Simulation summary

LaScO3 (P3m1, trigonal), at 4 GPa / PBE / electron effective mass 1.07 electron masses
YCl3 (P6_3/m, hexagonal), -2.4% uniaxial strain along [0001] / PBEsol / electron effective mass 1.23 electron masses
WSe3 (P4/ncc, tetragonal), -1% biaxial strain in the (001) plane / PBE+D3(BJ) / electron effective mass 0.30 electron masses
TiSiC2 (R3m, rhombohedral), +2% biaxial strain in the (0001) plane, other dimensions held / optB88-vdW (remark: doubtful) / electron effective mass 1.02 electron masses
SnGeO4 (P-42_1m, tetragonal) / PBEsol / electron effective mass 0.19 electron masses
SnGeS4 (P-3m1, trigonal) / vdW-DF-cx / electron effective mass 0.38 electron masses
NaNbN2 (R-3m, rhombohedral), +2% biaxial strain in the (0001) plane / SCAN / electron effective mass 0.66 electron masses
alpha-alane (AlH3), +1% uniaxial strain along [0001] / PBEsol / electron effective mass 0.30 electron masses
cinnabar (HgS) (P3221), -2.25% biaxial strain in the (10-10) plane / PBE+D3(BJ) (remark: doubtful) / electron effective mass 0.68 electron masses; vs measured: unstrained HgS (β, F-43m): electron mass 0.028 m_e
AgBr (F-43m), +0.5% biaxial strain in the (001) plane / LDA / electron effective mass 0.18 electron masses; vs measured: unstrained AgBr (Fm-3m): electron mass 0.29 m_e
Ruddlesden-Popper Sr2ZrO4 (I4/mmm), +0.8% biaxial strain in the (001) plane / revTPSS (remark: doubtful) / electron effective mass 0.53 electron masses
In2SeS (P-3m1, trigonal) / r2SCAN+D3(BJ) / electron effective mass 0.14 electron masses
ScGe2SbS5 (P3m1) / LDA / electron effective mass 0.78 electron masses
WMo3Se2Te6 (P-6m2, hexagonal) / PBEsol / electron effective mass 0.56 electron masses
SiGe (Cm, monoclinic), +4.5% shear strain between [010] and [001] / optB88-vdW (remark: doubtful: the gap is so narrow that the bands may be inverted) / electron effective mass 0.29 electron masses
CdSnO2 (P2_1/m, monoclinic) / PBE+D3(BJ) / electron effective mass 0.42 electron masses
HfTi3O8 (Cm, monoclinic), -1.2% biaxial strain in the (010) plane / GFN1-xTB (tight binding) (remark: doubtful) / electron effective mass 3.06 electron masses
ilmenite-type MgSnO3 / LDA / electron effective mass 0.30 electron masses
CdHgZnS3 (Imm2), +4.5% shear strain between [001] and [100] / PBE / electron effective mass 0.08 electron masses
CdHgZn3S5 (R3m), -2.25% biaxial strain in the (11-20) plane / PBEsol / electron effective mass 0.12 electron masses
WMoO6 (Pmm2) / r2SCAN (remark: doubtful) / electron effective mass 0.24 electron masses
InGaS2 (P63mc), +3% biaxial strain in the (0001) plane / LDA / electron effective mass 0.11 electron masses
MgBe2Zn3Se6 (P31m, trigonal) / LDA / electron effective mass 0.15 electron masses
CaPbTe2 (P4/mmm, tetragonal) / PBE / electron effective mass 0.14 electron masses
alpha-Hg2MoO4 / rev-vdW-DF2 / electron effective mass 0.56 electron masses
TaNbO5 (I4mm, tetragonal), at 8 GPa / PBEsol / electron effective mass 0.38 electron masses
Cd3ZnSeTe3 (R3m, rhombohedral), at 1 GPa / r2SCAN / electron effective mass 0.10 electron masses
Y2O3 (P2_1/m, monoclinic), +1.5% biaxial strain in the (010) plane, other dimensions held / PBEsol / electron effective mass 1.02 electron masses
Tl2MgZnH6 (Fm-3m) / PBEsol / electron effective mass 0.24 electron masses
Sc5Al3N8 (P3m1, trigonal) / PBE / electron effective mass 0.36 electron masses
Sr2HfPbO6 (I4/m) / WC / electron effective mass 0.40 electron masses
cubic RbPbBr3 (Pm-3m), at 4 GPa / WC / electron effective mass 0.15 electron masses